At the r2SCAN level, a (001)-oriented surface of YZrGa [I4/mmm] shows a work function of 2.91 eV. According to r2SCAN, Cr3GaC2 [P63/mmc] has a net magnetic moment of 0.38 μB/atom. At the r²SCAN+rVV10 level, Cr5Se8 [C2/m] shows a largest atomic moment of 2.88 μB, a magnetisation of 0.56 T, a size of the spin polarisation at Fermi level of 96 % and a lead of parallel spins over the best other order of 13 meV per magnetic atom. At the r²SCAN+rVV10 level, a (110)-oriented surface of MgGa2GeN4 [Pmn21] shows a semilocal ionisation energy of 5.52 eV and a semilocal electron affinity of 2.71 eV. At the DD-RSH-CAM with spin-orbit coupling level, MgHgSi2As4 [I-4] shows a calculated band gap of 1.51 eV. At the r2SCAN level, a (111)-oriented surface of Zr4TaAl3 [I4/mcm] shows a surface energy of 1.98 J/m2. At the r2SCAN level, N at an interstitial site in Ag4Zn3Al2 [P-1] shows a binding energy of one added N atom of -0.46 eV, a volume that one added N atom takes up of 12.1 Å³ and a change of the cell's net moment with one N atom added of 0.00 μB. At the r2SCAN level, a (041)-oriented surface of Ti3Rh5 [Pbam] shows a work function of 4.60 eV. At the G₀W₀@r²SCAN level, AlGePo [P-3m1] shows a calculated band gap by G0W0 of 1.08 eV. At the r2SCAN level, Sc4As3Se [Cmmm] shows a volume of 20.4 Å³/atom. At the rev-vdW-DF2 level, Sr2LaN2 [R-3m] shows a formation energy of -0.98 eV/atom. According to r2SCAN, a (001)-oriented surface of La2CrO6 [C2/c] (no spin) has a surface energy of 0.72 J/m2. According to the study of a defect in HSE06 (with r²SCAN's lattice and size correction), N on Si's site in 2H-SiC [P63mc] has a defect's donor level by HSE06, below the conduction-band bottom of 1.36 eV, a defect's acceptor level by HSE06, above the valence-band top of 2.05 eV and a defect's deepest level by HSE06, from the nearer band edge of 1.36 eV. According to r2SCAN, the (10-11) surface of Hf3SiN2 [P63/mmc] has a surface energy of 1.90 J/m2. At the HSE06 level, Cu2HgSnTeS3 [Cm] shows a volume of 23.6 Å³/atom. At the HSE06 level, 1T-PtS2 shows a calculated band gap of 1.80 eV. In experiments on it, the band gap is 0.95 eV.